Task: estimate the rVV10 result for PtNb$_{2}$S$_{4}$Se$_{2}$ (#12) (under biaxial strain of +2.4% in the (010) plane).
Answer: cell volume per atom 21.8 A^3/atom

Task: estimate the HSE12s result for Cu$_{2}$ZnGeTe$_{3}$Se (#1) (ordered, space group P1, 42% unlike pairs) (remark: doubtful: it includes the strain energy of another functional's geometry).
Answer: relative energy taking the Cm atomic ordering with 50% unlike-species pairs as zero 2.658 meV/atom